DFT results

formula	space group	case	functional	result
La2ScHf	Pmm2	-	GGA-PBEsol	formation energy 0.2 eV atom⁻¹
AlInO3	R3c	+1% (0001) biaxial strain	PET-OMat-S (machine-learned potential)	strain-induced change in total energy 2.766 meV atom⁻¹; half-trace of the in-plane stress tensor (compression negative) 4.130 GPa